Calculated properties

[transition-state theory on ωB97M-V//r2SCAN+rVV10] a-HfO2 with a surface OH coverage of 6.7 per nm², reaction Hf(NEtMe)4 → HfC12H32N4(H)* (in which the surface's O-H bond parts, with what it took from the surface in brackets; Hf(NEtMe)4 = tetrakis(ethylmethylamido)hafnium) at a full inhibitor layer of trimethoxy(propyl)silane (bound by Si(nPr)(OMe)3 + H* → SiC5H13O2* + CH4O; 2.5 per nm²), less one molecule per cell,, at a gas pressure of 10 Pa, in a 1.19 nm² simulation cell (remark: not checked against measurements; crowded by its periodic images; one patch of a glass that a learned potential made; with estimated vibrations): Arrhenius activation energy at 250 °C, relative to the adsorbed state = 0.27 eV, base-10 logarithm of the per-site forward rate in s⁻¹ at 250 °C, assuming no reverse reaction = 1.6
[r2SCAN+rVV10] bare Ge(100) in the p(2×2) buckled-dimer reconstruction, Si3H8 adsorbed, 1.28 nm² periodic slab model: molecular adsorption energy (negative if bound) = -0.78 eV